Simulation summary

crystal, symmetry, case, theory, remark, result
Cd₃Ag₃Sn₂, Pmm2, -, rSCAN, -, density of states within about 0.4 eV of the Fermi energy 0.318 states/eV per atom
FePt₂Hg, P4/mmm, -, r2SCAN, doubtful: it includes the strain energy of another functional's geometry, formation enthalpy -0.19 eV/atom
ZrN, P6₃/mmc, "(10-10) surface plane, 11.1 Å film", PBE, -, density of states within about 0.2 eV of the Fermi energy 0.400 states/eV per atom
InGa₂Sb₃, P3m1, "(11-20) surface plane, 8.8 Å film", revPBE+D3, -, theoretical E_g (direct) 1.090 eV
LaAu, Cmcm, under -0.5% of biaxial strain in the (001) plane, PBEsol, -, density of states within about 0.4 eV of the Fermi energy 0.823 states/eV per atom
CuBiOTe, P4/nmm, "Ni-for-Cu substitution (Ni(Cu)), 1 in 8", PBE, -, density of states within about 0.4 eV of the Fermi energy 0.235 states/eV per atom
InGaP2, P3m1, "Cd substituting for Ga (site 3 of 3), 11.1% Cd", PBE, doubtful, net spin magnetic moment per cell 0.309 μ_B; maximum local spin moment 0.028 μ_B
Ti₃MoCN₃, Amm2, "Bi-for-Mo substitution (Bi(Mo)), 1 in 4", r2SCAN, doubtful: it includes the strain energy of another functional's geometry, substitution energy 5.76 eV
α-quartz SiO2, P3221, "(0001) surface, 9.1 Å film", PBEsol, -, ⟨d_NN⟩ 1.595 Å; height difference between the highest and lowest nuclei in the film 8.164 Å; shortest interatomic distance 1.525 Å
ZnGePAs, R3m, -, revPBE+D3(BJ), -, density of states within about 0.4 eV of the Fermi energy 0.083 states/eV per atom
AlWCN, P3m1, -, PET-OMat-S (machine-learned potential), without LO-TO splitting, highest-frequency Γ mode without LO–TO splitting 724 cm^-1
Ga₃Se₂S, Cm, "ultrathin sheet, 1 layer", HSE06@PBE, -, theoretical E_g (direct) 3.093 eV